* In0.125Al0.1875Ga0.6875As/In0.25Ga0.75P on GaAs(001): HSE06 with spin–orbit coupling CBO (second layer relative to the first layer) 0.210 eV, VBO (first layer relative to the second layer) 0.325 eV, calculated E<sub>g</sub>(first layer) 1.384 eV, calculated E<sub>g</sub>(second layer) 1.919 eV
* cubic ZnTe (110)/cubic HfO<sub>2</sub> (110): r²SCAN+rVV10 separation work 0.79 J/m^2, shortest nearest-neighbor distance across the interface 1.85 Å, interface dipole potential 1.45 eV
* cubic PtSn<sub>2</sub> (111)/tetragonal Cu<sub>2</sub>WS<sub>4</sub> (001) interface: r²SCAN+rVV10 with HSE06 band edges (remark: this method failed a lab check: a barrier's change between two metals on one substrate) Schottky barrier to the conduction band 0.49 eV, Schottky barrier to the valence band 1.81 eV
* monoclinic HfS<sub>3</sub> (001)/hexagonal GaN (11-20): r²SCAN+rVV10 separation work 0.35 J/m^2, shortest nearest-neighbor distance across the interface 2.92 Å, interface dipole potential -0.63 eV
* single-layer WSe<sub>2</sub>/Au (110) interface: r²SCAN+rVV10 with HSE06 band edges (remark: this method failed a lab check: a barrier's change between two contacts, against spectra) Schottky barrier to the conduction band 0.669 eV, Schottky barrier to the valence band 1.081 eV
* orthorhombic TiP<sub>2</sub>S<sub>6</sub> (100)/tetragonal Cu<sub>2</sub>ZnSnS<sub>4</sub> (100): r²SCAN+rVV10 shortest nearest-neighbor distance across the interface 2.19 Å
* Hg0.0625Cd0.9375S/Cd0.1875Mg0.8125Se on InP(001): HSE06 with spin–orbit coupling CBO (second layer relative to the first layer) 0.986 eV, VBO (first layer relative to the second layer) 0.064 eV, calculated E<sub>g</sub>(first layer) 1.961 eV, calculated E<sub>g</sub>(second layer) 3.011 eV
* tetragonal HfO<sub>2</sub> (001) (distorted by relaxation)/tetragonal WSi<sub>2</sub> (001): r²SCAN+rVV10 (remark: an idealized interface; this method failed its lab check) inverse interfacial capacitance density including ionic relaxation 0.7 m²/F, ΔEOT (relaxed ions) 0.2 Å
* ZrSeS/Mo<sub>x</sub>W<sub>1−x</sub>S<sub>2</sub> (x = 0.75) vdW heterojunction: HSE06 with r²SCAN's spin-orbit shift calculated E<sub>g</sub>(bottom layer) 2.064 eV, calculated E<sub>g</sub>(top layer) 1.376 eV
* crystalline Hf<sub>3</sub>TiC<sub>4</sub>/Al<sub>2</sub>O<sub>3</sub> interface, with 2 interfacial O atoms per nm²: DFT (r2SCAN) (remark: a learned potential made the glass; this method failed its lab check) EWF 3.414 eV
* F-43m SiGe(110) on P-4m2 InGaP2(100) [zincblende (110)]: hybrid DFT (HSE06) (remark: not checked against measurements) VBO (film relative to the substrate) 0.59 eV, CBO (film relative to the substrate) -0.18 eV
* I-4 Ni3P(101) on P41212 TeO2(101): r²SCAN+rVV10 (remark: this method failed a lab check: work of separation) separation work 1.04 J/m^2
* cubic PrH<sub>2</sub> (110)/orthorhombic Sr<sub>2</sub>Sn (100): r²SCAN+rVV10 (remark: this method failed a lab check: work of separation) separation work 1.17 J/m^2
* trigonal GaPO<sub>4</sub> (0001)/hexagonal WS<sub>2</sub> (0001) stack: r²SCAN+rVV10 with HSE06 band edges VBO (film relative to the substrate) -2.75 eV, CBO (film relative to the substrate) 2.46 eV
* tetragonal TiAl (101)/rhombohedral AlF<sub>3</sub> (10-11): r²SCAN+rVV10 (remark: this method failed a lab check: work of separation) separation work 1.23 J/m^2
* cubic K (100)/cubic PbS (100): r²SCAN+rVV10 (remark: this method failed a lab check: work of separation) separation work 0.44 J/m^2
* Hf<sub>0.6</sub>Ga<sub>0.4</sub>O<sub>1.31</sub>N<sub>0.33</sub>–SiGe<sub>3</sub> interface: r²SCAN with hybrid band edges (remark: a learned potential made the glass; this method failed its lab check) electron injection barrier 1.472 eV, hole injection barrier 2.472 eV
* amorphous Nd0.6Ga0.4O0.91N0.39 on InP: DFT (r2SCAN) (remark: a learned potential made the glass; this method failed its lab check) ρ (insulator) 6.269 g/cm^3, insulator's high-frequency relative permittivity ε<sub>∞</sub> 4.637
* PtSe<sub>2</sub>/MoS<sub>2</sub> vdW heterojunction: r²SCAN+rVV10 with HSE06 band edges (remark: this method failed a lab check: barrier for holes) VBO (bottom layer relative to the top layer) -0.359 eV
* largely disordered PtY/ZrO<sub>2</sub> interface, with 2 interfacial O atoms per nm²: r²SCAN with HSE06 band edges (remark: a learned potential made the glass; doubtful) Schottky barrier to the valence band 4.286 eV
* cubic PrH<sub>2</sub> (111)/rhombohedral Al<sub>2</sub>O<sub>3</sub> (0001) interface: r²SCAN+rVV10 with HSE06 band edges (remark: this method failed a lab check: a barrier's change between two metals on one substrate; 4f levels left out) Schottky barrier to the conduction band 2.64 eV, Schottky barrier to the valence band 5.55 eV
* orthorhombic YCrO<sub>3</sub> (100)/cubic K<sub>2</sub>S (110) stack: r²SCAN+rVV10 with HSE06 band edges VBO (film relative to the substrate) -0.24 eV, CBO (film relative to the substrate) 0.84 eV
* P-3m1 CaMg2As2(10-11) on Cmcm InPO4(010): r²SCAN+rVV10 with HSE06 band edges VBO (film relative to the substrate) 3.55 eV, CBO (film relative to the substrate) 0.87 eV
* Hf2Ga3 on AlGaN2(000-1): r²SCAN with HSE06 band edges (remark: this method failed its lab check) Schottky barrier to the conduction band 1.96 eV, Schottky barrier to the valence band 2.22 eV